DFT results

With PBEsol, we obtain for Hf2ZrTiO8 in P-42m, no. 111 (uniaxial ε_[100] = +1.5%, ε_⊥ = 0) an energy relative to the unstrained cell of 2.617 meV/atom and a uniaxial stress, positive in tension of 5.610 GPa. Calculations on WMoSi4 in P2 (+1.6% biaxial strain in the (010) plane, other dimensions held) with PBEsol yield an energy relative to the unstrained cell of 11.62 meV/atom and a mean in-plane stress, positive in tension of 8.550 GPa.